Compound; Symmetry; Theory; Theoretical bandgap [eV]
Li4Sr3Si2N6; C2/m, no. 12; hybrid DFT (HSE06); 3.2